DFT results

When Hf₀.₅Zr₀.₅O₂:(Ba,Ta) in the polar Pca2₁ phase, on 6.25% and 12.5% of cation sites respectively (fully relaxed, single Hf₁₃Zr₁₃Ta₄Ba₂O₆₄ SQS) is calculated with r2SCAN+rVV10, the mean static permittivity (at fixed strain) is 25.4, the static permittivity along the long axis a (at fixed strain) is 22.6, the static permittivity along b (at fixed strain) is 27.7 and the static permittivity along the polar axis c (at fixed strain) is 25.9. We ran PBEsol on La-doped m-HfO₂ (P21/c), 6.25 cat% La, with 1.56% compensating O vacancies (Hf₃₀La₂O₆₃ SQS supercell, one configuration, matched to the polar phase's (001) plane at -1% biaxial strain, own lowest-energy orientation) (remark: not checked against measurements) and found that its mean static permittivity (at fixed strain) is 18.5, its static permittivity normal to the film (at fixed strain, with its long axis along the film's normal and its twofold axis in the film's plane) is 16.0, its mean optical permittivity is 4.98, its lowest principal static permittivity (at fixed strain) is 15.7, its middle principal static permittivity (at fixed strain) is 19.6 and its highest principal static permittivity (at fixed strain) is 20.3. We ran LDA on ferroelectric Pca21-phase Hf₀.₇₅Zr₀.₂₅O₂ with uncompensated V_O (1.56% of O sites) (fully relaxed, single Hf₂₄Zr₈O₆₃ SQS) (remark: not checked against measurements) and found that its mean static permittivity (at fixed strain) is 22.0, its mean optical permittivity is 5.47, its static permittivity along the long axis a (at fixed strain) is 19.7, its static permittivity along b (at fixed strain) is 24.2 and its static permittivity along the polar axis c (at fixed strain) is 22.1. When HfO₂, tetragonal, S.G. P42/nmc, 6.25% of cation sites occupied by Ti (Hf₃₀Ti₂O₆₄ SQS supercell, one configuration, matched to the polar phase's (111) plane at +1% biaxial strain, own lowest-energy orientation) is calculated with PBEsol (remark: the same calculation in r2SCAN+rVV10 missed its lab check; the tetragonal cell is distorted, and is tetragonal only on average), the mean static permittivity (at fixed strain) is 52.2, the static permittivity normal to the film (at fixed strain, with its fourfold axis at about 55° to the film's normal) is 56.9, the lowest principal static permittivity (at fixed strain) is 19.8, the middle principal static permittivity (at fixed strain) is 48.2 and the highest principal static permittivity (at fixed strain) is 88.7. We ran PBEsol on tetragonal HfO₂ in P42/nmc with non-compensating O vacancies at 3.12% of the O sites (constrained to polar-phase (111) (ε_biaxial = 0%), own most stable orientation, Hf₃₂O₆₂ per cell) (remark: the same calculation in r2SCAN+rVV10 missed its lab check; functionals disagree widely) and found that its mean static permittivity (at fixed strain) is 52.0, its static permittivity normal to the film (at fixed strain, with its fourfold axis at about 55° to the film's normal) is 48.5, its lowest principal static permittivity (at fixed strain) is 19.6, its middle principal static permittivity (at fixed strain) is 63.6 and its highest principal static permittivity (at fixed strain) is 73.0. We ran r2SCAN+rVV10 with PBEsol's Born charges and ε∞ on SrTiO₃ (perovskite, 8 f.u.) with 1 Bi-for-Sr and 1 Li-for-Sr substitutions (lowest arrangement found, stress-free, space group P4mm, pseudocubic axes a ≤ b ≤ c, single domain at 0 K and fixed strain) (remark: this method missed its lab check; the cell is polar, so this may be a frozen ferroelectric's response; omits the quantum motion that keeps real SrTiO3 non-polar) and found that its mean static permittivity is 75.2, its static permittivity along a is 98.7, its static permittivity along b is 98.7 and its static permittivity along c is 28.0. We ran r2SCAN on tetragonal (P42/nmc) HfO₂:Eu with Eu at a cation-site fraction of 6.25% and compensating V_O at an O-site fraction of 1.56% (fully relaxed, single Hf₃₀Eu₂O₆₃ SQS) (remark: the same calculation in r2SCAN+rVV10 missed its lab check; the tetragonal cell is distorted, and is tetragonal only on average; the cell is held, and may deform if free) and found that its mean static permittivity (at fixed strain) is 39.4, its lowest principal static permittivity (at fixed strain) is 22.4, its middle principal static permittivity (at fixed strain) is 40.5 and its highest principal static permittivity (at fixed strain) is 55.3. When tetragonal (P42/nmc) HfO₂:Mg with Mg at a cation-site fraction of 3.12% and compensating V_O at an O-site fraction of 1.56% (Hf₃₁MgO₆₃ SQS supercell, one configuration, matched to the polar phase's (001) plane at -3% biaxial strain, own lowest-energy orientation) is calculated with r2SCAN+rVV10 (remark: this method missed its lab check; the tetragonal cell is distorted, and is tetragonal only on average), the mean static permittivity (at fixed strain) is 27.9, the static permittivity normal to the film (at fixed strain, with its fourfold axis along the film's normal) is 18.3, the lowest principal static permittivity (at fixed strain) is 18.2, the middle principal static permittivity (at fixed strain) is 26.9 and the highest principal static permittivity (at fixed strain) is 38.6. When La-doped polar orthorhombic Hf₀.₅Zr₀.₅O₂ (Pca2₁) with La on 6.25% of cation sites and charge-compensating vacancies on 1.56% of O sites ((001) film, -1% biaxial strain, one Hf₁₅Zr₁₅La₂O₆₃ SQS) is calculated with PBEsol (remark: not checked against measurements), the mean static permittivity (at fixed strain) is 24.4, the static permittivity normal to the film (at fixed strain) is 26.3, the mean optical permittivity is 5.30, the static permittivity along the long axis a (at fixed strain) is 21.4, the static permittivity along b (at fixed strain) is 25.4 and the static permittivity along the polar axis c (at fixed strain) is 26.3. We ran r2SCAN on tetragonal (P42/nmc) Hf0.5Zr0.5O2 with Yb on 12.5% of the cation sites and compensating vacancies on 3.12% of the O sites (stress-free, one quasi-random Hf14Zr14Yb4O62 cell) (remark: the same calculation in r2SCAN+rVV10 missed its lab check; the tetragonal cell is distorted, and is tetragonal only on average) and found that its mean static permittivity (at fixed strain) is 34.4, its lowest principal static permittivity (at fixed strain) is 22.4, its middle principal static permittivity (at fixed strain) is 37.4 and its highest principal static permittivity (at fixed strain) is 43.3. We ran r2SCAN+rVV10 with PBEsol's Born charges and ε∞ on rutile TiO₂ with 4 F_O and 1 V_Ti per 16-f.u. cell (lowest in energy of the configurations sampled, zero-stress P1 structure, undistorted rutile axes a ≤ b, monodomain at 0 K with strain held fixed) (remark: this method missed its lab check; the cell is polar, so this may be a frozen ferroelectric's response; undoped rutile TiO2 comes out much too soft) and found that its mean static permittivity is 183, its static permittivity along a is 153, its static permittivity along b is 156 and its static permittivity along c is 239. When Gd-doped polar orthorhombic HfO₂ (Pca2₁) with Gd on 12.5% of cation sites and charge-compensating vacancies on 3.12% of O sites (fully relaxed, single Hf₂₈Gd₄O₆₂ SQS) is calculated with r2SCAN, the mean static permittivity (at fixed strain) is 22.4, the static permittivity along the long axis a (at fixed strain) is 19.6, the static permittivity along b (at fixed strain) is 23.1 and the static permittivity along the polar axis c (at fixed strain) is 24.5. We ran HSE06 on polar orthorhombic HfO₂ with Te substituting for 6.25% of the cations (fully relaxed, single Hf₃₀Te₂O₆₄ SQS) and found that its mean static permittivity (at fixed strain) is 21.9, its static permittivity along the long axis a (at fixed strain) is 20.0, its static permittivity along b (at fixed strain) is 23.6 and its static permittivity along the polar axis c (at fixed strain) is 22.0. When rutile TiO2 with 2 Ga for Ti and 1 O vacancy in 8 formula units (lowest arrangement found, (110) film at -2% biaxial strain, space group Cm, the ideal rutile cell's axes a ≤ b, single domain at 0 K and fixed strain) is calculated with r2SCAN+rVV10 with PBEsol's Born charges and ε∞ (remark: this method missed its lab check; for one orientation of the dopants; undoped rutile TiO2 comes out much too soft), the mean static permittivity is 65.0, the static permittivity normal to the film is 121, the static permittivity along a is 79.8, the static permittivity along b is 79.8 and the static permittivity along c is 35.5. When tetragonal (P42/nmc) HfO₂ doped with La on 6.25% of the cation sites, with compensating vacancies on 1.56% and uncompensated vacancies on 1.56% of the O sites (fully relaxed, single Hf₃₀La₂O₆₂ SQS) is calculated with LDA (remark: the same calculation in r2SCAN+rVV10 missed its lab check; the tetragonal cell is distorted, and is tetragonal only on average), the mean static permittivity (at fixed strain) is 30.9, the lowest principal static permittivity (at fixed strain) is 23.5, the middle principal static permittivity (at fixed strain) is 29.7 and the highest principal static permittivity (at fixed strain) is 39.4. We ran r2SCAN+rVV10 with PBEsol's Born charges and ε∞ on Ruddlesden-Popper-type Sr₃Ti₂O₇ in which Sr is partly replaced by La and Na (1 and 1, respectively, per 2 formula units) (lowest arrangement found, stress-free, space group P1, the ideal Ruddlesden-Popper cell's axes a ≤ b, single domain at 0 K and fixed strain) (remark: this method missed its lab check; the cell is polar, so this may be a frozen ferroelectric's response) and found that its mean static permittivity is 83.8, its static permittivity along a is 109, its static permittivity along b is 121 and its static permittivity along c is 21.5. When tetragonal (P42/nmc) ZrO2 with Lu on 6.25% of the cation sites and compensating vacancies on 1.56% of the O sites (stress-free, one quasi-random Zr30Lu2O63 cell) is calculated with LDA (remark: the same calculation in r2SCAN+rVV10 missed its lab check), the mean static permittivity (at fixed strain) is 36.0, the lowest principal static permittivity (at fixed strain) is 22.7, the middle principal static permittivity (at fixed strain) is 41.7 and the highest principal static permittivity (at fixed strain) is 43.5. When Gd,Si-codoped m-ZrO₂ (P21/c), 6.25% Gd and 3.12% Si per cation site, compensating V_O on 1.56% of O sites (fully relaxed, single Zr₂₉Gd₂SiO₆₃ SQS) is calculated with r2SCAN, the mean static permittivity (at fixed strain) is 20.0, the lowest principal static permittivity (at fixed strain) is 17.1, the middle principal static permittivity (at fixed strain) is 20.0 and the highest principal static permittivity (at fixed strain) is 22.7. We ran r2SCAN+rVV10 on monoclinic (P21/c) Hf0.5Zr0.5O2 with Al on 6.25% of the cation sites, Ge on 3.12% of the cation sites and compensating vacancies on 1.56% of the O sites (stress-free, one quasi-random Zr15Hf14Al2GeO63 cell) and found that its mean static permittivity (at fixed strain) is 18.4, its lowest principal static permittivity (at fixed strain) is 15.9, its middle principal static permittivity (at fixed strain) is 18.7 and its highest principal static permittivity (at fixed strain) is 20.5. We ran r2SCAN on La,Si-codoped m-ZrO₂ (P21/c), 6.25% La and 3.12% Si per cation site, compensating V_O on 1.56% of O sites (fully relaxed, single Zr₂₉La₂SiO₆₃ SQS) and found that its mean static permittivity (at fixed strain) is 20.8, its lowest principal static permittivity (at fixed strain) is 17.6, its middle principal static permittivity (at fixed strain) is 21.2 and its highest principal static permittivity (at fixed strain) is 23.7. We ran LDA on the noncentrosymmetric orthorhombic Pca2₁ polymorph of HfO₂ ((101) film, biaxial in-plane strain of +3%) (remark: not checked against measurements) and found that its mean static permittivity (at fixed strain) is 25.0, its static permittivity normal to the film (at fixed strain) is 21.4, its mean optical permittivity is 5.15, its static permittivity along the long axis a (at fixed strain) is 20.4, its static permittivity along b (at fixed strain) is 29.1 and its static permittivity along the polar axis c (at fixed strain) is 25.3. We ran LDA on tetragonal (P42/nmc) ZrO₂:Ag with Ag at a cation-site fraction of 6.25% and compensating V_O at an O-site fraction of 4.69% (fully relaxed, single Zr₃₀Ag₂O₆₁ SQS) (remark: the same calculation in r2SCAN+rVV10 missed its lab check; functionals disagree widely) and found that its mean static permittivity (at fixed strain) is 38.3, its lowest principal static permittivity (at fixed strain) is 23.7, its middle principal static permittivity (at fixed strain) is 38.4 and its highest principal static permittivity (at fixed strain) is 52.7. When polar orthorhombic (Pca21) ZrO2 with La on 12.5% of the cation sites, Ge on 6.25% of the cation sites and compensating vacancies on 3.12% of the O sites (stress-free, one quasi-random Zr26La4Ge2O62 cell) is calculated with r2SCAN (remark: the polar phase is strongly distorted; a more distorted form of the stress-free polar phase is lower), the mean static permittivity (at fixed strain) is 27.2, the static permittivity along the long axis a (at fixed strain) is 22.8, the static permittivity along b (at fixed strain) is 28.5 and the static permittivity along the polar axis c (at fixed strain) is 30.3. We ran r2SCAN+rVV10 with PBEsol's Born charges and ε∞ on rutile TiO2 with 2 Sc for Ti and 1 O vacancy in 8 formula units (lowest arrangement found, (110) film at +2% biaxial strain, space group Imm2, the ideal rutile cell's axes a ≤ b, single domain at 0 K and fixed strain) (remark: this method missed its lab check; functionals disagree on whether it's polar; for one orientation of the dopants; undoped rutile TiO2 comes out much too soft) and found that its mean static permittivity is 122, its static permittivity normal to the film is 22.7, its static permittivity along a is 155, its static permittivity along b is 155 and its static permittivity along c is 56.2. We ran HSE06 on P21/c monoclinic Hf₀.₅Zr₀.₅O₂ with cation-site Y (3.12%) and anion-site H (1.56%) (fully relaxed, single Zr₁₆Hf₁₅YO₆₃H SQS) and found that its mean static permittivity (at fixed strain) is 17.9, its lowest principal static permittivity (at fixed strain) is 15.2, its middle principal static permittivity (at fixed strain) is 18.5 and its highest principal static permittivity (at fixed strain) is 20.1. We ran r2SCAN on tetragonal (P42/nmc) Hf0.5Zr0.5O2 with La on 6.25% of the cation sites, Sc on 6.25% of the cation sites and compensating vacancies on 3.12% of the O sites (stress-free, one quasi-random Hf14Zr14La2Sc2O62 cell) (remark: the same calculation in r2SCAN+rVV10 missed its lab check; the tetragonal cell is distorted, and is tetragonal only on average) and found that its mean static permittivity (at fixed strain) is 33.7, its lowest principal static permittivity (at fixed strain) is 23.1, its middle principal static permittivity (at fixed strain) is 35.3 and its highest principal static permittivity (at fixed strain) is 42.6. We ran LDA on Hf₀.₂₅Zr₀.₇₅O₂ in the monoclinic P21/c structure with 6.25% O-site vacancies, uncompensated (fully relaxed, single Zr₂₄Hf₈O₆₀ SQS) (remark: not checked against measurements; the gap is narrow, which makes responses unsure) and found that its mean static permittivity (at fixed strain) is 20.5, its mean optical permittivity is 6.81, its lowest principal static permittivity (at fixed strain) is 16.5, its middle principal static permittivity (at fixed strain) is 21.2 and its highest principal static permittivity (at fixed strain) is 23.7. When tetragonal (P42/nmc) Hf₀.₅Zr₀.₅O₂:Gd with Gd at a cation-site fraction of 6.25% and compensating V_O at an O-site fraction of 1.56% (Hf₁₅Zr₁₅Gd₂O₆₃ SQS supercell, one configuration, matched to the polar phase's (111) plane at -2% biaxial strain, own lowest-energy orientation) is calculated with r2SCAN+rVV10 (remark: this method missed its lab check; the tetragonal cell is distorted, and is tetragonal only on average), the mean static permittivity (at fixed strain) is 28.4, the static permittivity normal to the film (at fixed strain, with its fourfold axis at about 55° to the film's normal) is 31.0, the lowest principal static permittivity (at fixed strain) is 19.9, the middle principal static permittivity (at fixed strain) is 32.5 and the highest principal static permittivity (at fixed strain) is 33.0. When Hf₀.₅Zr₀.₅O₂:(Y,Ta) in the polar Pca2₁ phase, on 6.25% and 6.25% of cation sites respectively ((001) film, -2% biaxial strain, one Hf₁₄Zr₁₄Y₂Ta₂O₆₄ SQS) is calculated with PBEsol (remark: not checked against measurements), the mean static permittivity (at fixed strain) is 23.1, the static permittivity normal to the film (at fixed strain) is 24.1, the mean optical permittivity is 5.35, the static permittivity along the long axis a (at fixed strain) is 20.3, the static permittivity along b (at fixed strain) is 24.8 and the static permittivity along the polar axis c (at fixed strain) is 24.1. We ran HSE06 on polar orthorhombic (Pca21) ZrO₂ with V on 12.5% of the cation sites and N on 6.25% of the anion sites (fully relaxed, single Zr₂₈V₄O₆₀N₄ SQS) (remark: the polar phase is strongly distorted; a more distorted form of the stress-free polar phase is lower) and found that its mean static permittivity (at fixed strain) is 28.4, its static permittivity along the long axis a (at fixed strain) is 21.3, its static permittivity along b (at fixed strain) is 31.1 and its static permittivity along the polar axis c (at fixed strain) is 32.8. When polar orthorhombic (Pca21) ZrO2 with Nb on 3.12% of the cation sites and N on 1.56% of the anion sites (stress-free, one quasi-random Zr31NbO63N cell) is calculated with r2SCAN, the mean static permittivity (at fixed strain) is 26.5, the static permittivity along the long axis a (at fixed strain) is 21.9, the static permittivity along b (at fixed strain) is 28.7 and the static permittivity along the polar axis c (at fixed strain) is 28.9. When N-doped monoclinic HfO₂ (P21/c) with N on 6.25% of anion sites and charge-compensating vacancies on 3.12% of O sites (σ = 0, Hf₃₂O₅₈N₄ supercell) is calculated with r2SCAN+rVV10, the mean static permittivity (at fixed strain) is 17.2, the lowest principal static permittivity (at fixed strain) is 15.0, the middle principal static permittivity (at fixed strain) is 18.0 and the highest principal static permittivity (at fixed strain) is 18.6.